Within HSE06 on r²SCAN geometries, an O atom (of a hydroxyl; neighbours Ga at 1.91 Å (which has 5 O), In at 2.18 Å (5 O); H at 0.973 Å; 0.97 Å from the defect) at interstitial H (charge -1; as a hydroxyl; nearest metals Ga at 2.4 Å, In at 2.8 Å, In at 2.8 Å, Ga at 2.9 Å and Zn at 2.9 Å) in a-InGaZnO4 (low density, 5.53 g/cc) (remark: such values missed their lab check; a learned potential made the glass; it may ionize in a larger cell; metals trap two of the electrons, and in HSE06 such forms are almost never as stable as charge +1; includes a lasting rearrangement of the glass) is found to have a quadrupole coupling C_Q of ¹⁷O of -6.46 MHz and a field-gradient asymmetry η of 0.56.